Calculated properties

* Hf3Si in Pm-3m, no. 221: r2SCAN ħω_p 4.33 eV, rms Fermi velocity ⟨v_F²⟩^(1/2) 4.91 ×10⁵ m/s, ρ_0 × λ 13.1 ×10⁻¹⁶ Ω m²
* In3MgPd4 in I4/mmm, no. 139: r2SCAN formation enthalpy -0.6 eV atom⁻¹
* Bi2La4SeTe in P2/m, no. 10: r2SCAN+rVV10 ħω_p 3.29 eV, rms Fermi velocity ⟨v_F²⟩^(1/2) 5.61 ×10⁵ m/s, ρ_0 × λ 26.5 ×10⁻¹⁶ Ω m², minimum plasma energy ħω_p 3.10 eV, ω_p,max 3.42 eV, figure of merit ρλ along the optimal transport axis 24.1 ×10⁻¹⁶ Ω m²
* AgAl2LaPd in P4/nmm, no. 129: r2SCAN shortest Pd–Al bond length 2.51 Å, shortest Ag–Al bond length 2.63 Å, shortest La–Ag bond length 3.37 Å
* BaCa2S3 in P-3m1, no. 164: r2SCAN+rVV10 shear elastic modulus 35.5 GPa, tensile modulus 87.9 GPa, ν 0.24, mass density 3.36 g/cc, incompressibility K 56.0 GPa, universal elastic anisotropy index 0.50
* Cs3ErPm2Te6 in C2/m, no. 12: r2SCAN+rVV10 shifted to the HSE06 gap refractive index at 589 nm normal to the ab plane 2.63, refractive index n_b at 589 nm 2.86, real part of the refractive index for E ∥ a at 589 nm 2.87
* ScZrPt4Si2 in Amm2: r2SCAN number of electrons in occupied 3p states per Si atom 3.0, barycentre of the filled part of the Si 3p band referenced to the Fermi energy -4.86 eV
* Mg2Sc2Y in Cmcm, no. 63: r2SCAN ħω_p 2.67 eV, rms Fermi velocity ⟨v_F²⟩^(1/2) 2.64 ×10⁵ m/s, ρ_0 × λ 20.1 ×10⁻¹⁶ Ω m², minimum plasma energy ħω_p 1.64 eV, ω_p,max 3.07 eV, figure of merit ρλ along the optimal transport axis 15.3 ×10⁻¹⁶ Ω m²